Computed values

InTi5 (space group P-62m, hexagonal) by DFT (r2SCAN) → interband ε2 (0.5 eV) 42, interband ε2 (0.75 eV) 53, interband ε2 (1 eV) 48, interband ε2 (1.25 eV) 43, interband ε2 (1.5 eV) 34, interband ε2 (2 eV) 21
C9H11AlO2Se (space group P-1, triclinic) by r2SCAN+rVV10 → shear modulus 4.7 GPa, Young's modulus 12.2 GPa, Poisson ratio 0.30, density 1.68 g/cm³, hydrostatic bulk modulus 9.8 GPa, universal anisotropy index 2.5